- intermediate in the aqueous cleavage of the Si-H bond of Si(SiH3)3-H (a cluster model of silicon) by F⁻, 4 further explicit waters, etchant at 1 mol/L, associative path; at this point: adduct: B3LYP-D4/C-PCM Si-H distance (bond to the leaving group) 1.489 Å, Si-F distance (new bond) 2.015 Å, angle between the new bond and the bond to the leaving group 84 degrees